DFT results

We ran r²SCAN+SOC on MnSeF (space group P3m1, trigonal) and found that its net magnetic moment μ is 1.33 μ_B/atom. When MgCdSi2Sb2As2 (space group C2, monoclinic) is calculated with Hartree-Fock, the bulk modulus K is 59 GPa. We ran B3LYP+SOC on HgZn3Te4 (space group P-43m, cubic) and found that its cell volume per atom is 32.1 A^3/atom. When CaLaSe2 (space group P4/mmm) is calculated with PBEsol, the Debye temperature from elastic wave velocities is 292.4 K.